Computed values

Calculations on MoF5* → MoF4* + F* on Mo(110) precovered with 3.6 C2H5/nm² (periodic surface cell of 1.12 square nanometres) with optB88-vdW//rev-vdW-DF2 (remark: the same calculation in rev-vdW-DF2 missed its lab check on clean surfaces' barriers) yield a transition-state level on the energy profile, with the gas-phase reactant as zero of -4.09 eV.
Calculations on the reaction Ru(CH3)Cp(CO)2* → Ru(cyclo[CCHCHCHCH])(CH3)(CO)2* + H* on Ru(0001) precovered with 10.1 O per nm² (periodic surface cell of 1.59 square nanometres) with r2SCAN+rVV10//rev-vdW-DF2 (remark: the same calculation in rev-vdW-DF2 missed its lab check on clean surfaces' barriers; any barrier to entering the layer is left out) yield a transition-state level on the energy profile, with the gas-phase reactant as zero of -0.16 eV.
Calculations on the reaction Rh(acac)(cod)* → Rh(cyclo[CCH2CH2CHCHCH2CH2CH])(acac)* + H* on Rh(211) precovered with 7.9 O per nm² (1.78 nm² cell, acac: acetylacetonate, cod: 1,5-cyclooctadiene) with r2SCAN+rVV10//rev-vdW-DF2 (remark: the same calculation in rev-vdW-DF2 missed its lab check on clean surfaces' barriers; the surface itself rearranges; any barrier to entering the layer is left out; the slab's lower magnetic state isn't used) yield a transition-state level on the energy profile, with the gas-phase reactant as zero of -1.12 eV.
With RPBE//rev-vdW-DF2, we obtain for the reaction Ir(Me-amd)(CO)2* → Ir(CO)2* + Me-amd* on Ir(111) precovered with 1.9 Me-amd per nm² (1.61 nm² cell, Me-amd: N,N'-dimethylacetamidinate) (remark: DFT didn't follow the whole path; the top lies below the separated reactants or products) a transition-state level on the energy profile, with the gas-phase reactant as zero of 0.29 eV and a TS energy shift, covered minus clean surface, gas-referenced of 0.94 eV.